First-principles data

r²SCAN molecular dynamics gives the recoil ejection of Si(CH3)3 from the surface of α-cristobalite SiO2(101) with 2.4 OSiMe3 and 2.4 OH per nm² (kick along the outward normal to the group Si(CH3)3 as a whole, which has 1 Si-O bond to the surface and whose Si lies 2.25 Å below the highest atom, 1.63 nm² cell at 0 K, one trajectory after a recoil of 9.128 eV) a change in Si(CH3)3 height from 0 to 122.8 fs of 3.5 Å and a change in Si(CH3)3 height from 0 to 148.3 fs of 4 Å.